DFT results

Ru(acac)2(CO)2 adsorbed on Ru(0001), acac: acetylacetonate / r2SCAN+rVV10//rev-vdW-DF2 (remark: the same calculation in rev-vdW-DF2 missed its lab check) / binding energy to the surface (negative if bound) -3.70 eV / ΔE<sub>form</sub> (ref. Ru(s), CH<sub>4</sub>(g), H<sub>2</sub>O(g), H<sub>2</sub>(g)) 12.50 eV
AlMe3 adsorbed on α-cristobalite SiO2(101) with 4.9 Si-CH3 per nm², coverage 0.61 per nm², intact / r2SCAN+rVV10 (remark: not checked against measurements; counts from the monomer, though the vapour can be largely dimers) / ΔE<sub>ads</sub> (negative means binding) -0.42 eV
H<sub>2</sub>S over Mo(110) half covered by a (2×1) O adlayer in threefold hollows, coverage 0.89 per nm², intact / rev-vdW-DF2 (remark: not checked against measurements; at best metastable, as a reacted form is lower in r2SCAN+rVV10) / ΔE<sub>ads</sub> (negative means binding) -0.74 eV
(benzene)(1,3-cyclohexadiene)ruthenium adsorbed on TiN(111), with a full layer of NH in the places of the next N, coverage 1.08 per nm², intact / vdW-DF2 (remark: not checked against measurements; an idealized termination) / ΔE<sub>ads</sub> (negative means binding) -0.60 eV
ZnEt2 adsorbed on bare β-Ga2O3(010), coverage 0.73 per nm², intact / RPBE-D3//r2SCAN+rVV10 (remark: not checked against measurements; the surface is metastable, as it has a lower form; at best metastable, as a reacted form is lower in r2SCAN+rVV10) / ΔE<sub>ads</sub> (negative means binding) -1.53 eV
HBr/OH:4H-SiC(0001), with each top-layer Si bonded to a single OH, coverage 1.02 per nm², intact / r2SCAN+rVV10 (remark: not checked against measurements; an idealized termination) / ΔE<sub>ads</sub> (negative means binding) -0.31 eV
InMe3 adsorbed on bare Si(100), with buckled dimers (p(2×2)), coverage 0.85 per nm², intact / RPBE-D3//r2SCAN+rVV10 (remark: the same calculation in r2SCAN+rVV10 missed its lab check; at best metastable, as a reacted form is lower in r2SCAN+rVV10) / ΔE<sub>ads</sub> (negative means binding) -0.46 eV
CO(ads) on CoSi<sub>2</sub>(110) with Co/Si termination / rev-vdW-DF2 (remark: this method missed its lab check) / binding energy to the surface (negative if bound) -1.72 eV / reaction energy to form it from the gases CH<sub>4</sub>, H<sub>2</sub>O and H<sub>2</sub> 1.03 eV
GaMe3 adsorbed on Si0.5Ge0.5(100)-(2×1), with one Cl on each dimer atom, coverage 0.82 per nm², intact / ωB97M-V//r2SCAN+rVV10 (remark: not checked against measurements; one random arrangement of the alloy; at best metastable, as a reacted form is lower in r2SCAN+rVV10) / ΔE<sub>ads</sub> (negative means binding) -0.41 eV
adsorbed OH on bare Cu(100), coverage 0.99 per nm², intact / vdW-DF2 (remark: the same calculation in r2SCAN+rVV10 missed its lab check) / ΔE<sub>ads</sub> (negative means binding) -2.92 eV
SiH4 adsorbed on fluorinated α-Al2O3(0001), with 15.3 bridging F per nm², coverage 0.73 per nm², intact / RPA+rSE@PBEsol//r2SCAN+rVV10 (remark: not checked against measurements) / ΔE<sub>ads</sub> (negative means binding) -0.14 eV
GaMe3 adsorbed on bare cubic TaN(100), distorted, coverage 0.65 per nm², intact / rev-vdW-DF2 (remark: the same calculation in r2SCAN+rVV10 missed its lab check; the thin slab distorts; the surface is metastable, as it has a lower form) / ΔE<sub>ads</sub> (negative means binding) -1.32 eV
HF on (1×1)-H/Co(0001), H at fcc sites, coverage 1.19 per nm², intact / vdW-DF2 (remark: not checked against measurements) / ΔE<sub>ads</sub> (negative means binding) -0.13 eV
O3 adsorbed on bare anatase TiO2(101), coverage 0.86 per nm², intact / RPBE-D3//r2SCAN+rVV10 / ΔE<sub>ads</sub> (negative means binding) -0.28 eV
Hf(NMe2)4 adsorbed on hydroxylated monoclinic HfO2(-111), with 2.3 terminal OH, 2.3 bridging OH and 2.3 H2O per nm², coverage 0.76 per nm², intact / r2SCAN+rVV10 (remark: not checked against measurements; at best metastable, as a reacted form is lower in r2SCAN+rVV10; a bond of the surface opens) / ΔE<sub>ads</sub> (negative means binding) -1.74 eV
MeNH2 adsorbed on bare Ge(100), with buckled dimers (p(2×2)), coverage 0.78 per nm², intact / HSE06-D3//r2SCAN+rVV10 (remark: the same calculation in r2SCAN+rVV10 missed its lab check) / ΔE<sub>ads</sub> (negative means binding) -1.48 eV